First-principles data

Q: What does PBEsol give for a (101) film of NiFe (about 10 Å thick, with Pt for the outermost Fe) (remark: doubtful: the result may have an error that comes from the set-up or the analysis)?
A: The nearest-neighbour separation between a substitutional atom and the host film is 2.483 Å.

Task: estimate the LDA result for a slab cut parallel to the (001) plane of MoPt (~10 Å thick ({10-10} of the parent hexagonal lattice), outermost Pt replaced by Ir) (remark: doubtful).
Answer: nearest-neighbour separation between a substitutional atom and the host film 2.595 Å